r2SCAN molecular dynamics run on initially bare amorphous HfO2, then modified (added HBr: 7.5 per nm²), recoil ejection of HfBr3 from the surface, kick along the outward normal to the group HfBr3 as a whole, which has 2 Hf-Br and 1 Hf-O bonds to the surface and whose Hf lies 1.29 Å below the highest atom, 1.19 nm² cell at 0 K (remark: not checked against measurements; a learned potential made the glass) finished: outward E_kin of HfBr3(OH) after escape (estimate for 5.974 eV recoil) = 2.69 eV, outward E_kin of HfBr3(OH) after escape (estimate for 9.957 eV recoil) = 6.59 eV